Calculated properties

A-lanthana, Si–O defect pair (Si_La–Oᵢ), charge 0, spin 1/2, about C1 symmetry, nucleus: Si with 4 O at 1.65 to 1.66 Å, part of the defect, 3.07 Å from the atom with the most spin
functional: r2SCAN on HSE06 geometries
remark: this charge is never the stable one
∫(ρ↑ − ρ↓) dV over the atom's Voronoi cell: -0.002 electrons

Si2CN4 (Aea2), Ir on Si's site
functional: r2SCAN
minimum Ir–C interatomic distance in charge state -4: 1.96 Å
displacement of Ir from the lattice site in charge state -4: 1.08 Å